DFT results

[revPBE0] tetragonal KAcCl4 (P4/mmm): calculated band-gap energy = 6.74 eV